According to r2SCAN, RuNiGe₂Si₂ (R3̄m) has an E_form of -0.15 eV per atom. According to LDA, Ba₅YN₆ (C2/m) has a density of states within about 0.4 eV of the Fermi energy of 1.179 states/eV per atom. According to r2SCAN, MnCoBi3 (Cmmm) (+1.8% shear strain between [001] and [010]) has a magnetization M of 0.88 Bohr magnetons per atom. According to r²SCAN+D4, GaIn3AlN5 (R3m) (-1.5% uniaxial strain along [11-20]) has an atomic volume of 13.5 Å3/atom.